Computed values

O vacancy near the interface of amorphous HfO2 on one-layer WS2, z = 1.1 Å into amorphous HfO2, with z = 0 at interface 1
functional: HISS
remark: one site in one model; shallow levels aren't counted; the defect moves or rebonds away from this site; a lower structure may be missing
stable charge state across the band gap of monolayer WS2: 2 e